Ho₃VO₆ (R3̄) / Meep, on r²SCAN+U with the gap of HSE06 / 193 nm extinction ratio as a wire-grid polarizer: 5.0 dB / wire-grid transmittance T at λ = 193 nm: 72 %
HgGeSe (P21/m) / Meep, on r²SCAN+rVV10 / 193 nm extinction ratio as a wire-grid polarizer: 9.9 dB / wire-grid transmittance T at λ = 193 nm: 25 %
Mg6Rh5 (Immm) / Meep, on r²SCAN / 193 nm extinction ratio as a wire-grid polarizer: 3.9 dB / wire-grid transmittance T at λ = 193 nm: 17 %
HfTa2C3 (P-3m1) / Meep, on r²SCAN / 193 nm extinction ratio as a wire-grid polarizer: 25.6 dB / wire-grid transmittance T at λ = 193 nm: 29 %
Cu₃AsSe₃S (Cm) / Meep, on r²SCAN / 193 nm extinction ratio as a wire-grid polarizer: 29.5 dB / wire-grid transmittance T at λ = 193 nm: 27 %
Ba₂UN₃ (Cmme) / Meep, on r²SCAN with the gap of HSE06 / 193 nm extinction ratio as a wire-grid polarizer: 38.2 dB / wire-grid transmittance T at λ = 193 nm: 28 %
Na2Er2B2TeO10 (P21/c), gap: G0W0, wavelength: 193, period: 100, width: 30, height: 150 / Meep, on r²SCAN with the gap of G0W0@r²SCAN / 193 nm extinction ratio as a wire-grid polarizer: 0.0 dB / wire-grid transmittance T at λ = 193 nm: 96 %
NdZnBi₂ (P4/nmm) / Meep, on r²SCAN+rVV10 / 193 nm extinction ratio as a wire-grid polarizer: 10.6 dB / wire-grid transmittance T at λ = 193 nm: 27 %
In₂SbTe (P4/mmm) / Meep, on r²SCAN / 193 nm extinction ratio as a wire-grid polarizer: 13.3 dB / wire-grid transmittance T at λ = 193 nm: 27 %
BiSeCl (Pnma) / Meep, on r²SCAN+rVV10 with the gap of HSE06 / 193 nm extinction ratio as a wire-grid polarizer: 13.5 dB / wire-grid transmittance T at λ = 193 nm: 30 %
Mg3NiO4 (Pm-3m) / Meep, on r²SCAN with the gap of HSE06 / 193 nm extinction ratio as a wire-grid polarizer: 18.8 dB / wire-grid transmittance T at λ = 193 nm: 27 %
CsAuP (Cmce) / Meep, on r²SCAN+rVV10 with the gap of HSE06 / 193 nm extinction ratio as a wire-grid polarizer: 18.1 dB / wire-grid transmittance T at λ = 193 nm: 27 %
Ta₃Te₂ (I4/mmm) / Meep, on r²SCAN+rVV10 / 193 nm extinction ratio as a wire-grid polarizer: 20.6 dB / wire-grid transmittance T at λ = 193 nm: 35 %
MgAuGa (P6̄2m) / Meep, on r²SCAN / 193 nm extinction ratio as a wire-grid polarizer: 7.9 dB / wire-grid transmittance T at λ = 193 nm: 23 %
V8O (I4/mmm) / Meep, on r²SCAN / 193 nm extinction ratio as a wire-grid polarizer: 12.5 dB / wire-grid transmittance T at λ = 193 nm: 30 %
Bi₂InSe₄ (R3̄m) / Meep, on r²SCAN+rVV10 / 193 nm extinction ratio as a wire-grid polarizer: 7.0 dB / wire-grid transmittance T at λ = 193 nm: 21 %